Ba3In2Sn2 [C2/m, no. 12] / r²SCAN / barium 5d density of states at the Fermi energy per eV per barium atom: 0.51 / indium 5s density of states at the Fermi energy per eV per indium atom: 0.052 / indium 5p density of states at the Fermi energy per eV per indium atom: 0.49 / tin 5s density of states at the Fermi energy per eV per tin atom: 0.020 / tin 5p density of states at the Fermi energy per eV per tin atom: 0.43
RbLiSnCl4 [P2_1/m, no. 11] / r²SCAN+rVV10 / average Bader charge of Rb: 0.88 e / average Bader charge of Li: 0.89 e / average Bader charge of Sn: 1.33 e / average Bader charge of Cl: -0.77 e
TiWIr6 [P4/mmm, no. 123] / r²SCAN / intraband plasma frequency: 5.28 eV / √⟨v_F²⟩: 7.24 ×10⁵ m/s / ρλ: 13.7 ×10⁻¹⁶ Ω m² / ħω_p,min: 5.23 eV / largest principal value of ωp: 5.31 eV / product of bulk resistivity and mean free path (ρ0λ) along the optimal axis: 13.5 ×10⁻¹⁶ Ω m²
Sc4Ni2Pt [R-3m, no. 166] / r²SCAN / electronic DOS at the Fermi energy: 0.63 per eV per atom
K3Mn4F12 [Im-3m, no. 229] / r²SCAN+U / elastic modulus c11: 125 GPa / elastic modulus c12: 57.4 GPa / elastic modulus c44: 29.4 GPa
LaRhIrSnP [P4/nmm, no. 129] / r²SCAN / main component Vzz of the EFG tensor at La: -5.10 ×10²¹ V/m² / EFG asymmetry parameter η at the La site: 0.00 / La quadrupolar coupling constant CQ (absolute value): 25.4 MHz / highest NQR transition frequency for La: 5.44 MHz / main component Vzz of the EFG tensor at Rh: -2.55 ×10²¹ V/m² / EFG asymmetry parameter η at the Rh site: 0.00
Rb3Ce2PuS6 [C2/m, no. 12] / r²SCAN+rVV10 / me* (5° from a*): 37 m_e / electron effective mass along the b axis: 41 m_e
Sc4GaAlO [Cmcm, no. 63] / r²SCAN / electronic DOS at the Fermi energy: 0.20 per eV per atom
Li4Y3VO8 [C2, no. 5] / r²SCAN+U / mean Li Bader volume: 3.4 Å^3 / mean Y Bader volume: 12.1 Å^3 / mean V Bader volume: 8.3 Å^3 / mean O Bader volume: 16.1 Å^3
Mg3Rh2IrSn3 [P-62m, no. 189] / r²SCAN / absorptive part of the interband relative permittivity at 0.5 eV: 44 / absorptive part of the interband relative permittivity at 0.75 eV: 46 / absorptive part of the interband relative permittivity at 1 eV: 30 / absorptive part of the interband relative permittivity at 1.25 eV: 21 / absorptive part of the interband relative permittivity at 1.5 eV: 21 / absorptive part of the interband relative permittivity at 2 eV: 15
Sr4Fe3RuO12 [P4/mmm, no. 123] / r²SCAN+U / d(log moment)/d(log volume): 0.23 / bulk modulus B: 165 GPa
ZrCuSn [Pnma, no. 62] / r²SCAN / shortest Cu–Sn distance: 2.55 Å / shortest Zr–Cu distance: 2.96 Å
Na2Mn(CO3)2 [R-3, no. 148] / r²SCAN+U / average on-site plus induced spin moment μs per Mn: 5 Bohr magnetons
CoSc7Br12 [R-3] / r²SCAN+rVV10 / average electron effective mass: 10.00 m_e
Sc3Br7Cl [Cm] / r²SCAN+rVV10 / electronic DOS at the Fermi energy: 0.40 per eV per atom
Hf3TeCl7 [Cm, no. 8] / r²SCAN+rVV10 shifted to the HSE06 gap / n (E ∥ b, λ = 589 nm): 2.38 / n(589 nm) at 23° from c: 2.53 / n(589 nm) at 27° from the a axis: 2.58
PbZrO4 [I4_1/a, no. 88] / HSE / computed direct gap Eg^dir: 2.97 eV / computed electronic band gap Eg with SOC included: 3.00 eV / computed SOC-corrected minimum direct gap: 3.00 eV
IrPd3Pt4 [I4/mmm] / r²SCAN / reflectance (λ = 450 nm): 72 % / reflectance (λ = 550 nm): 76 % / reflectance (λ = 633 nm): 78 % / reflectance (λ = 650 nm): 78 %
LaCuPF [P4/nmm] / r²SCAN / absorptive part of the interband relative permittivity at 3 eV: 15 / absorptive part of the interband relative permittivity at 5 eV: 5.7
SrMnSbO6 [P312, no. 149] / r²SCAN / average on-site plus induced spin moment μs per Mn: 1.99 Bohr magnetons
Ta2NbGa [P4/mmm, no. 123] / r²SCAN / reflectance (λ = 450 nm): 56 % / reflectance (λ = 550 nm): 58 % / reflectance (λ = 633 nm): 61 % / reflectance (λ = 650 nm): 61 %
ScRuCuZn [Pmmm, no. 47] / r²SCAN / absorptive part of the interband relative permittivity at 3 eV: 18 / absorptive part of the interband relative permittivity at 5 eV: 8.1
niobium monosulfide [I4_1md, no. 109] / r²SCAN / σ_abs/V for a small spherical nanoparticle in water at λ = 400–700 nm: 14 μm²/μm³ / σ_abs/V for a small spherical nanoparticle in water at λ = 700–1350 nm: 6.5 μm²/μm³
Tl2InNpBr8 [P2/m] / r²SCAN+U / magnitude of the spin contribution to the neptunium magnetic moment in the presence of SOC: 3.65 Bohr magnetons / total spin mag. moment incl. SO coupling: 3.89 μB per formula unit